orthorhombic Ba₆Au₃SbAs₂ in No. 71 was studied in HSE06, where its bulk modulus B equals 35 GPa.

orthorhombic CaLa₂Ni₂ in No. 65 was studied in PBEsol, where its bulk modulus B equals 42 GPa.